Simulation summary

Within DFT (PBEsol), N2SrZr (R-3m, No. 166) is found to have a lowest optical phonon at the zone centre (negative if imaginary) of 101.7 cm⁻¹.